Calculated properties

| compound | system | theory | remark | result |
|---|---|---|---|---|
| H_O (one H on an O site) in amorphous In-Ga-Zn oxide with In:Ga:Zn = 10:1:1 | mean across sites, E_F at CBM, reservoirs ½O2 and ½H2 | r²SCAN | a learned potential made the glass; not checked against measurements | E_f (q = +1) 2.75 eV |
| gaseous GaMe3(AsH3) | name: (arsine)trimethylgallium | binary-encounter-Bethe (BEB) theory on Hartree-Fock orbitals with an ωB97M-V threshold | not checked against measurements | total electron-impact ionization cross section Q_ion(70 eV) 17.6 Å²; total electron-impact ionization cross section Q_ion(100 eV) 16.8 Å²; total electron-impact ionization cross section Q_ion(200 eV) 13.1 Å²; total electron-impact ionization cross section Q_ion(500 eV) 7.70 Å²; total electron-impact ionization cross section Q_ion(1000 eV) 4.71 Å² |
| a-InGaZnO (In:Ga:Zn = 3:1:2) | O atom (bonded to 2 In and 1 Ga at 1.82 to 2.12 Å), sample 1, generated by quenching, no defect introduced | r²SCAN | such values missed their lab check; a learned potential made the glass | C_Q(¹⁷O) 5.38 MHz; η_Q 0.51 |
| formation of GeH3(OH) and GeFCl2(OH) from HF and GeCl2(OH)(OGeH3) in aqueous solution | 1 molar in pure water, molecules treated as undissociated, explicit solvent omitted | ωB97M-V/C-PCM//B3LYP-D4 | checked against only a few measurements | free-energy change ΔG from reactants to products at 25 °C -7.1 kJ/mol |